First-principles data

r2SCAN on HSE06 geometries predicts that a defect pair of a sulfur-on-oxygen substitution and a copper-on-zinc substitution in zinc monoxide (charge 0, spin 1/2, about Cs symmetry, nucleus: Zn with 3 O at 1.96 Å and 1 S at 2.25 Å, 3.66 Å from the atom with the most spin, mean of 2 alike) (remark: the isotropic part lacks core polarization) has a ⁶⁷Zn isotropic hyperfine interaction A_iso of -3.40 MHz and a ⁶⁷Zn anisotropic hyperfine constant b (A∥ = a + 2b) of -0.34 MHz.